First-principles data

formula	space group	experimental value	functional	result
Sr19SiO20	No. 4	-	r2SCAN	volume 17.2 Å³/atom
CaO	No. 225	CaO (rock-salt, Fm-3m): band gap = 7.09 eV	HSE06	theoretical band gap 3.01 eV
W3Ni4Pd4	No. 71	-	r2SCAN	volume 13.4 Å³/atom
(1 0 1) LiMgZnAlS4 surface	No. 82	-	r2SCAN	surface energy 0.67 J/m2